{"compound": "hexagonal yttrium oxide", "space_group": "P-3m1", "system": "-3.6% uniaxial strain along [1-100]", "method": "DFT (PBEsol)", "hole mass (harmonic mean over directions) [m_e]": 0.870, "energy relative to the unstrained cell [meV/atom]": 5.968, "uniaxial stress, positive in tension [GPa]": -4.171}
{"compound": "trigonal Al4 Ga3 In1 N8", "space_group": "P3m1", "system": "at 6 GPa", "method": "DFT (PBEsol)", "hole mass (harmonic mean over directions) [m_e]": 0.798}
{"compound": "Ba2SrPbS4", "space_group": "P2/m", "method": "hybrid DFT (HSE06)", "remark": "doubtful", "hole mass (harmonic mean over directions) [m_e]": 0.584}
{"compound": "InS", "space_group": "Pnnm", "system": "+3% uniaxial strain along [100], other dimensions held", "method": "hybrid DFT (HSE06)", "remark": "doubtful", "hole mass (harmonic mean over directions) [m_e]": 0.706}